First-principles data

formula & symmetry & case & theory & remark & result \\
\hline
O adatom on a freestanding 1T-phase SnSe$_{2}$ monolayer & - & - & HSE06 & the defect holds the carrier little better than the perfect sheet does; the same atoms are lower as another defect; such values missed their lab check & transition level above valence band (+2/0) 0.11 eV; transition level below conduction band (+2/0) 1.41 eV; transition level relative to the vacuum level (+2/0) -6.47 eV \\
aqueous oxidation of the Si-H bond of SiH-H on an edge of a ten-atom cage cut from silicon and capped with H, as on a (100) face (a cluster model of silicon) by peracetic acid & - & stepwise oxidation mechanism, 3 additional explicit waters, etchant concentration 1 mol/L & r²SCAN-D4/SMD//B3LYP-D4 & this method missed its lab check; in ωB97M-V/SMD it lies below a neighboring minimum, so is no barrier from that side & Gibbs energy of the first transition state relative to the separated reactants (Si-O forms and 2 H transfers, 25 °C) 76.0 kJ/mol \\
GaAs & - & nitrogen-on-arsenic substitution, electrically neutral, 1x10^20 defects/cc & HSE06 (partly with r²SCAN force constants) + T-matrix and Boltzmann transport & the same calculation in r2SCAN missed its lab check & lattice thermal conductivity at 200 K 49.9 W/(m K); lattice thermal conductivity at 400 K 25.8 W/(m K); lattice thermal conductivity at 600 K 17.3 W/(m K) \\
N dangling bond (backed by three Si) with added H near the interface of Si3N4 on Si(111) & - & 5.1 Å deep in a-Si$_{3}$N$_{4}$, measured from interface 1 & r2SCAN & one site in one model; a lower structure may be missing; not checked against measurements & binding energy (positive if bound) relative to a free H atom (Fermi level at the VBM of Si) 3.18 eV; binding energy (positive if bound) relative to a free H atom (Fermi level at mid-gap of Si) 2.80 eV; binding energy (positive if bound) relative to a free H atom (Fermi level at the CBM of Si) 2.42 eV \\
alpha-quartz SiO$_{2}$ & #154 & nitrogen-copper pair ($\mathrm{N_{O}}$–$\mathrm{Cu_{i}}$), charge +1, spin 1/2, about C1 symmetry, nucleus: Cu with 1 N at 1.82 Å and 3 O at 1.93 to 2.31 Å, part of the defect and with the most spin & HSE06 & - & net spin on the atom (in its Voronoi cell) 0.662 electrons; net s spin on the atom (in its PAW sphere) 0.043 electrons; net p spin on the atom (in its PAW sphere) 0.002 electrons; net d spin on the atom (in its PAW sphere) 0.599 electrons \\
amorphous Al2O3 with 7.2 OH per nm² & - & reaction O-H* + Mo(NtBu)2(NMe2)2 → O-Mo(NtBu)2(NMe2)* + HNMe2 (Mo(NtBu)2(NMe2)2 = bis(tert-butylimido)bis(dimethylamido)molybdenum) at a full inhibitor layer of acetylacetone (enol) (bound by Hacac + OH* → C5H7O2* + H2O; 3.6 per nm²), 1.11 nm² cell & optB88-vdW//r²SCAN+rVV10 & not checked against measurements; a surface atom is drawn up, over an unknown barrier; an unconfirmed saddle; one patch of a glass that a learned potential made; the slab has a lower form & transition-state energy (relative to the separated reactants) 0.37 eV; shift of the transition-state energy by the inhibitor (inhibited less uninhibited surface, each at its best site) 1.65 eV \\
N$_{2}$* → 2 N* on O-precovered Mo(110) (10.7 O/nm²) & - & 1.12 nm² surface supercell & r²SCAN+rVV10//rev-vdW-DF2 & the same calculation in rev-vdW-DF2 missed its lab check on clean surfaces' barriers; the layer rearranges into a higher form than its reference, and a lower one may exist; the layer has a lower arrangement that the search missed; the barrier may be far too high, as the path may not begin at the reactant's lowest pose & reverse activation barrier from the separately adsorbed products 3.93 eV \\
gas-phase dissociative electron attachment e⁻ + MoO2Cl(NMe2) → MoOCl(NMe2)⁻ + O & - & - & r²SCAN-D4//ωB97X-D3(BJ) & not checked against measurements & thermochemical threshold energy at 0 K 5.65 eV \\
TiN(111) ending in a complete oxygen layer at the would-be nitrogen sites, with every third O atom bonded to H & - & reaction O-H* + WF6 → O-WF5* + HF, 0.93 nm² surface unit cell & RPBE//r²SCAN+rVV10 & r2SCAN+rVV10 missed its lab check on barriers & transition-state energy (relative to the separated reactants) 1.12 eV \\
single Fe atom on freestanding pristine monolayer GaS & - & - & rev-vdW-DF2 on r²SCAN+rVV10 geometries & not checked against measurements; a trap on the path costs more to leave & barrier to pass through the sheet from where it lands 0.04 eV \\
the gas-phase ligand exchange VCl4 + Al(CH3)3 → V(CH3)Cl3 + Al(CH3)2Cl & - & - & transition-state theory with Eckart tunneling on ωB97M-V//ωB97X-D3(BJ) & not checked against measurements; part of the path wasn't followed, so the barrier may be higher; overstated, as the saddle lies below the reactants & log10 of the rate constant in cm³ molecule⁻¹ s⁻¹ (100 °C, high-pressure limit) -13.3; log10 of the rate constant in cm³ molecule⁻¹ s⁻¹ (200 °C, high-pressure limit) -13.6; log10 of the rate constant in cm³ molecule⁻¹ s⁻¹ (300 °C, high-pressure limit) -13.8; log10 of the rate constant in cm³ molecule⁻¹ s⁻¹ (400 °C, high-pressure limit) -13.9 \\
germanium–tantalum neutral-atom pair in isolation & - & projectile: Ta, target: Ge at rest, energy: lab frame, scattering: classical, potential: repulsive part, state: lowest found & scalar-relativistic r²SCAN & not checked against measurements & nuclear stopping cross section (at 349 eV) 648 eV Å²; nuclear stopping cross section (at 1047 eV) 1250 eV Å²; nuclear stopping cross section (at 3491 eV) 2360 eV Å²; nuclear stopping cross section (at 10474 eV) 3990 eV Å² \\
bare Co(0001) & - & ordered monolayer of the phosphonic acid C4H11O3P (R-PO(OH)2 → RPO3H* + ½ H2, R = butyl) & r²SCAN+rVV10 on rev-vdW-DF2 geometries & not checked against measurements; a small difference, which magnifies errors & reaction energy per added molecule (on going from 3.17 to 3.81 per nm², negative if favourable) -2.5 eV; reaction energy per added molecule (on going from 3.81 to 4.76 per nm², negative if favourable) -2.2 eV \\
R3m InGaZnO$_{4}$ with 25% of the Zn atoms replaced by Nb (3.1×10²¹ cm⁻³) & - & layered Ga/Zn ordering, periodically repeated neutral impurities, r2SCAN lattice of the pure host crystal, spin-orbit coupling not included & LAK on r²SCAN geometries & not checked against measurements & shift of the conduction band edge on doping (aligned at the host's cores) 0.017 eV; spectral weight kept by the conduction band edge 96 %; share of the conduction band edge on Nb 1.3 %; spin splitting of the conduction band edge (minority minus majority) 0.062 eV \\
amorphous indium-zinc oxide (1:2 In:Zn) & - & O atom (bonded to 4 Zn; to 2 In and 3 Zn without the defect; 3.82 Å from the defect) at an O vacancy holding one H (charge +1; as H on metal; the missing O was bonded to 4 In; nearest metals In at 1.9 Å, In at 2.2 Å, In at 2.5 Å, Zn at 2.9 Å and In at 2.9 Å) & LAK on r²SCAN geometries & such values missed their lab check; a learned potential made the glass & quadrupole coupling C_Q of ¹⁷O 2.08 MHz \\
PtGa & P213 & r2SCAN structure & r2SCAN & - & product ρλ of resistivity and mean free path (constant mean free path) 26.1 ×10⁻¹⁶ Ω m² \\
MoO$_{2}$(NH$_{3}$)Br(ad) → MoO$_{2}$(NH$_{2}$)Br(ad) + H(ad) on β-Mo$_{2}$N(001) (Mo/N-terminated) & - & - & harmonic transition-state theory on rev-vdW-DF2 & this method missed its lab check on barriers & log10 of the forward rate constant in s⁻¹ (200 °C) 8.3; log10 of the forward rate constant in s⁻¹ (300 °C) 9.0; log10 of the forward rate constant in s⁻¹ (400 °C) 9.4; log10 of the backward rate constant in s⁻¹ (300 °C, per site at unit coverages) -1.2 \\
ScSi & #63 & Sc–vacancy pair on the Si sublattice & r2SCAN & this method missed its lab check on diffusion in compounds; uses lower magnetic states in which it wasn't relaxed & migration barrier counted from the lowest metastable state on its path (along c) 0.85 eV \\
gas-phase dissociative electron attachment e⁻ + GeCl3(dmae) → GeCl3⁻ + dmae & - & dmae: 2-dimethylaminoethoxo & B2GP-PLYP-D3(BJ)//ωB97X-D3(BJ) & not checked against measurements & thermochemical threshold energy at 0 K 0.17 eV \\
gas-phase dissociation Te(OH)(OMe) → Te(OH) + OCH3 & - & - & r²SCAN-D4//ωB97X-D3(BJ) & not checked against measurements & bond dissociation energy at 0 K 2.17 eV \\
gas-phase DEA reaction IrF(CO) + e⁻ → Ir(CO)⁻ + F & - & - & B2GP-PLYP-D3(BJ)//ωB97X-D3(BJ) & not checked against measurements; includes a large, rough spin-orbit shift & thermochemical threshold energy at 0 K 2.54 eV \\
gaseous AuMe3(PEt3) & - & - & PBE0-D3(BJ) & - & dipole moment 5.64 D; HOMO energy -6.09 eV; theoretical HOMO-LUMO gap 5.63 eV; zero-point energy 814.8 kJ/mol; standard entropy at 298 K 593 J/(mol K); harmonic wavenumber of the strongest infrared band 3128 cm-1 \\
Nb & Im-3m & jump of one solute Ge atom into a neighboring Nb vacancy, 2.86 Å jump with fractional vector 0.5, 0.5, 0.5 & LAK + a wind-force scattering model & the same calculation in r2SCAN missed its lab check; its sign is often wrong in transition metals & electron-wind coefficient K, the wind's effective charge times the resistivity (negative if pushed along the electron flow) (current along the jump) 76 μΩ cm \\
transition state of the gas-phase protolysis Mo(N(CH3)2)4 + HCl → Mo(N(CH3)2)3Cl + HN(CH3)2 & - & reaction path with spin multiplicity 1 & ωB97X-D3(BJ) & - & H-N distance (forming bond) 4.16 Å; H-N Mayer bond order (forming bond) 0.00 \\
In-Ga-Zn oxide (amorphous, 2:1:2 metal atomic ratio) & - & O atom (bonded to 3 Zn; 3.30 Å from the defect) at an O vacancy holding one H (charge -1; as H on metal; the missing O was bonded to 2 In and 2 Zn; nearest metals In at 2.2 Å, In at 2.2 Å, Zn at 2.5 Å, Zn at 2.9 Å and Zn at 3.0 Å) & r2SCAN & such values missed their lab check; a learned potential made the glass; it may ionize in a larger cell; metals trap two of the electrons, and in HSE06 such forms are almost never as stable as charge +1; includes a lasting rearrangement of the glass & quadrupole coupling C_Q of ¹⁷O 5.12 MHz; field-gradient asymmetry η 0.44 \\
hydroxylated rutile SnO2(110), with 4.7 terminal OH and 4.7 bridging OH per nm² & - & surface O atom (bonded to 3 Sn; 3.3 Å below the surface's top heavy atom; one of 6 alike) & r²SCAN on r²SCAN+rVV10 geometries & - & Bader charge of O (ground state) -1.29 e; Bader charge of O (with the core hole, counting its charge) -0.80 e \\
polar orthorhombic (Pca21) ZrO$_{2}$ with Sc on 12.5% of the cation sites and compensating vacancies on 3.12% of the O sites & - & mechanically free, single Zr$_{28}$Sc$_{4}$O$_{62}$ SQS, monodomain, long axis as 1, polarization as 3, sign of P taken from the fluorite reference & HSE06 & not checked against measurements; the polar phase is strongly distorted; functionals disagree widely & piezoelectric constant e33 -0.30 C/m² \\
the gas-phase ion-pair formation e⁻ + CClBr2I → CClBr2⁺ + I⁻ + e⁻ & - & - & PBE0-D3(BJ)//ωB97X-D3(BJ) & not checked against measurements & thermochemical threshold energy at 0 K 6.48 eV \\
Ga$_{2}$O$_{3}$ in the amorphous state & - & Ga atom (neighbours O at 1.88, 1.89, 1.95, 1.98 and 2.04 Å; nearest metal Ga at 2.84 Å; 3.56 Å from the defect) at an O vacancy (charge +1; the missing O was bonded to 3 Ga; nearest metals Ga at 1.8 Å, Ga at 1.8 Å, Ga at 1.9 Å, Ga at 3.4 Å and Ga at 3.5 Å) & r2SCAN & not checked against measurements; a learned potential made the glass; this method's Ga and In couplings were 30 to 70% too small in two measured radicals; the isotropic part lacks core polarization; this form is never the stable one in HSE06 & isotropic ⁶⁹Ga hyperfine coupling 35.2 MHz; principal ⁶⁹Ga hyperfine value (smallest in size) 33.0 MHz; principal ⁶⁹Ga hyperfine value (middle in size) 33.3 MHz; principal ⁶⁹Ga hyperfine value (largest in size) 39.2 MHz \\
amorphous indium-zinc oxide (1:1 In:Zn) & - & Zn atom (with a share of the trapped electrons; neighbours O at 1.96, 2.07 and 2.09 Å; nearest metal In at 2.61 Å; 3.09 Å from the defect) at interstitial H (charge -1; as a hydroxyl; nearest metals In at 2.7 Å, In at 2.7 Å, In at 2.9 Å, In at 3.1 Å and Zn at 3.1 Å) & r2SCAN & not checked against measurements; a learned potential made the glass; it may ionize in a larger cell; metals trap two of the electrons, and in HSE06 such forms are almost never as stable as charge +1; includes a lasting rearrangement of the glass; without the cell's charged background, about 0.2 eV higher per unit of positive charge; with the core hole its sign may differ & initial-state Zn 1s binding-energy shift (relative to its element's mean in the defect-free film) 0.66 eV; initial-state Zn 1s binding-energy shift (relative to the same atom without the defect) 0.39 eV \\
gas-phase dissociative electron attachment e⁻ + Cu(nacnac)(CO) → Cu(CO) + nacnac⁻ & - & nacnac: N,N'-dimethyl-2,4-pentanediiminato & B2GP-PLYP-D3(BJ)//ωB97X-D3(BJ) & not checked against measurements & thermochemical threshold energy at 0 K 3.10 eV \\
β-Si3N4(0001) with 6.0 NH2 and 6.0 NH per nm² & - & adsorbed product of the step N-H* + MoF6 → N-MoF5* + HF, coverage 0.67 per nm² & r²SCAN on r²SCAN+rVV10 geometries & the product may have lower forms & shift of the vacuum level by the adsorbate (relative to the adsorbate-free surface) 2.09 eV \\